Calculated properties

hexagonal InGaO3, (10-10) facet, 5.8 Å film by DFT (PBE) → calculated smallest direct gap 1.423 eV; vs observed: bulk InGaO3 (β-Ga2O3 type, C2/m): band gap = 3.3 eV (approximate)